- calcium lead bismuth oxide (Ca$_2$Pb$_3$Bi$_2$O$_2$) (P$\bar{4}$m2, No. 115): r2SCAN mass per unit volume 8.081 g cm⁻³, avg. NN distance r$_{NN}$ 2.637 Å, unit-cell edge length a 4.832 Å, unit cell dimension c 10.13 Å, average nearest-neighbor distance at the 2-coordinate Pb site 2.479 Å
- ZnO (R3m): r2SCAN mass per unit volume 5.685 g cm⁻³, avg. NN distance r$_{NN}$ 1.976 Å, unit-cell edge length a 3.236 Å, unit cell dimension c 23.59 Å, average nearest-neighbor distance at the 4-coordinate Zn site 1.976 Å [measured: ZnO (hexagonal, P63mc): density 5.7 g/cm³ (293 K)]
- NbCo$_2$Zn intermetallic (Fm$\bar{3}$m, No. 225), (001) plane strained biaxially by +1.2%: r2SCAN mass per unit volume 8.914 g cm⁻³, avg. NN distance r$_{NN}$ 2.557 Å, shortest Zn–neighbor distance in the first coordination shell 2.557 Å, maximum first-shell bond length around zinc 2.557 Å, strain perpendicular to the (001) plane -1.424 %
- Cu$_3$NaSSe (P3m1, No. 156): r2SCAN mass per unit volume 4.142 g cm⁻³, avg. NN distance r$_{NN}$ 2.359 Å, unit-cell edge length a 5.050 Å, unit cell dimension c 5.894 Å, average nearest-neighbor distance at the 6-coordinate Na site 3.172 Å